First-principles data

According to HSE12s, a BaPtIn₃(100) slab in P4/nmm, tetragonal (4.8 Å slab) (remark: doubtful) has an electronic density of states near the Fermi level (within about 0.2 eV) of 0.472 states/eV per atom.

According to DFT (r2SCAN), carbon replacing nitrogen (C_N) (site 1 of 2) in Hf₄SiN₃ in P6₃/mmc, hexagonal (1 of 18 replaced) (remark: doubtful: the k-mesh, or the interpolation on it, may be too coarse) has an electronic density of states near the Fermi level (within about 0.4 eV) of 0.340 states/eV per atom.

According to DFT (r2SCAN), SrBiAs in Cmcm, orthorhombic has a lattice parameter a of 4.528 Å, a unit-cell parameter b of 18.49 Å, a cell parameter along the c axis of 4.410 Å, a mass density of 6.684 g/cm3, a ⟨d_NN⟩ of 3.016 Å and a shortest interatomic distance of 2.569 Å.

According to WC, Cr substituting for Ag (site 2 of 2) in Ag3PSe4 in Pmn21 (1 in 12) has a theoretical energy gap between occupied and unoccupied states of 0.000 eV.